Calculated properties

At the GGA-PBEsol level, grain-boundary diffusion of F in the bcc W Σ13 (431)[-111] symmetric tilt boundary (remark: the same calculation in r2SCAN missed its lab check) shows a substitutional F energy relative to the most stable F site there of 0.66 eV and an energy of F in the interstitial position above its ground-state configuration there of 0.00 eV.
According to r²SCAN, F diffusion along the Cu(111)/Ru(0001) coincidence interface (matched at 13:12 surface cells, rotated by 16.1°, Ru strained by -2.7% and -2.7%) (remark: this method missed its lab check; an idealized interface) has a substitutional F energy relative to the most stable F site there of 0.00 eV, an energy of substitutional F paired with an Cu-site vacancy, relative to the lowest-energy F state there of 0.48 eV and an energy of F in the interstitial position above its ground-state configuration there of 0.79 eV.